{"formula": "monoclinic Zn₆AuAgIr", "sg": "Cm, monoclinic", "xc": "SOGGA", "density of states N(E) averaged over approximately EF ± 0.4 eV [states/eV per atom]": 0.263}
{"formula": "Hf4C2SbTe", "sg": "P-6m2", "case": "Si substituting for C, 1 in 8", "xc": "DFT (PBEsol)", "density of states N(E) averaged over approximately EF ± 0.4 eV [states/eV per atom]": 0.340}
{"formula": "HfNb5C3N3", "sg": "P3m1", "case": "Pb substituting for Hf, 1 in 4", "xc": "hybrid DFT (HSE06)", "density of states N(E) averaged over approximately EF ± 0.4 eV [states/eV per atom]": 0.237}
{"formula": "hexagonal Al₄Zr₅", "sg": "P6₃/mcm, hexagonal", "xc": "LAK", "density of states N(E) averaged over approximately EF ± 0.4 eV [states/eV per atom]": 0.749}
{"formula": "tetragonal Ir₅Ru₄", "sg": "I4/mmm, tetragonal", "xc": "r2SCAN+SOC", "density of states N(E) averaged over approximately EF ± 0.4 eV [states/eV per atom]": 0.893}
{"formula": "orthorhombic GaZr₃N", "sg": "Cmcm, orthorhombic", "case": "H_{N}, sublattice concentration 1/6", "xc": "DFT (r2SCAN)", "density of states N(E) averaged over approximately EF ± 0.4 eV [states/eV per atom]": 0.600}
{"formula": "Nb₂SC MAX phase", "case": "neutral Heᵢ, supercell of 32 atoms", "xc": "rSCAN", "density of states N(E) averaged over approximately EF ± 0.4 eV [states/eV per atom]": 0.414}
{"formula": "Mg7Sn", "sg": "I4/mmm", "case": "Bi substituting for Sn, 1 in 9", "xc": "optB88-vdW", "density of states N(E) averaged over approximately EF ± 0.4 eV [states/eV per atom]": 0.385}
{"formula": "trigonal Al₃NiSr₃Ge₂", "sg": "P31m, trigonal", "case": "neutral V_{Ge}, supercell of 27 atoms", "xc": "rev-vdW-DF2", "density of states N(E) averaged over approximately EF ± 0.4 eV [states/eV per atom]": 0.452}
{"formula": "tetragonal In₃Ni", "sg": "P4₂/mnm, tetragonal", "case": "Cd_{In} (6-fold site), sublattice concentration 1/24", "xc": "r2SCAN+SOC", "density of states N(E) averaged over approximately EF ± 0.4 eV [states/eV per atom]": 0.449}
{"formula": "tetragonal ordered In₀.₆₂₅Ga₀.₃₇₅Te", "sg": "I4/mmm, tetragonal", "case": "neutral V_{In} (site 2 of 2), supercell of 32 atoms", "xc": "DFT (PBEsol)", "density of states N(E) averaged over approximately EF ± 0.4 eV [states/eV per atom]": 0.378}
{"formula": "L21 GaNi₂Sc", "xc": "DFT (r2SCAN)", "density of states N(E) averaged over approximately EF ± 0.4 eV [states/eV per atom]": 0.634}
{"formula": "hexagonal In₂RhY₆", "sg": "P6̄2m, hexagonal", "case": "neutral V_{Y} (13-fold site), supercell of 27 atoms", "xc": "HSE12s", "density of states N(E) averaged over approximately EF ± 0.4 eV [states/eV per atom]": 1.019}
{"formula": "ScTi3As2", "sg": "I4mm", "case": "neutral Sc vacancy, 30-atom cell", "xc": "OFR2", "density of states N(E) averaged over approximately EF ± 0.4 eV [states/eV per atom]": 0.951}
{"formula": "cubic Cu₅Mg", "sg": "F4̄3m, cubic", "xc": "HSE12", "density of states N(E) averaged over approximately EF ± 0.4 eV [states/eV per atom]": 0.254}
{"formula": "rhombohedral Al₇Ti₆", "sg": "R3̄m, rhombohedral", "case": "Ge_{Al} (6-fold site), sublattice concentration 1/28", "xc": "hybrid DFT (HSE06)", "density of states N(E) averaged over approximately EF ± 0.4 eV [states/eV per atom]": 0.379}